Computed values

Compound & Symmetry & Functional & Remark & Result \\
\hline
Cl₆FeFr₂Na & No. 225 & GGA-PBEsol & - & νH 0.265; polycrystalline longitudinal sound velocity 2.982 km s⁻¹; vt (polycrystal) 1.686 km s⁻¹; Debye temperature (elastic) 184.7 K \\
BiInF6 & R-3 & GGA-PBEsol & doubtful & νH -0.016 \\
MgPt₃ & No. 221 & GGA-PBEsol & - & νH 0.305; polycrystalline longitudinal sound velocity 4.478 km s⁻¹; vt (polycrystal) 2.371 km s⁻¹; Debye temperature (elastic) 320.4 K \\
In₂Ti₃V & No. 38 & r²SCAN & doubtful & νH 0.343; polycrystalline longitudinal sound velocity 4.869 km s⁻¹; vt (polycrystal) 2.380 km s⁻¹; Debye temperature (elastic) 303.1 K \\
V2W & Fd-3m & HSE & - & νH 0.323 \\
Ba4CaTa3O12 & Im-3m & GGA-PBEsol & - & νH 0.268 \\
MnPd₄Pt & No. 12 & r²SCAN & not the ground state & νH 0.348; polycrystalline longitudinal sound velocity 4.592 km s⁻¹; vt (polycrystal) 2.215 km s⁻¹; Debye temperature (elastic) 300.9 K \\
Ge₂MoZr₂ & No. 127 & GGA-PBEsol & - & νH 0.257 \\
Ag₇Rh & No. 225 & GGA-PBEsol & - & νH 0.375 \\
AgBiNi₂Pd₄ & No. 123 & GGA-PBEsol & - & νH 0.376; polycrystalline longitudinal sound velocity 4.359 km s⁻¹; vt (polycrystal) 1.945 km s⁻¹; Debye temperature (elastic) 265.5 K \\
Sc2Rh6B & Fm-3m & GGA-PBEsol & - & νH 0.297; polycrystalline longitudinal sound velocity 6.110 km s⁻¹; vt (polycrystal) 3.282 km s⁻¹; Debye temperature (elastic) 455.0 K \\
Co₄InS₈ & No. 216 & GGA-PBEsol & - & νH 0.392; polycrystalline longitudinal sound velocity 4.852 km s⁻¹; vt (polycrystal) 2.046 km s⁻¹; Debye temperature (elastic) 267.0 K \\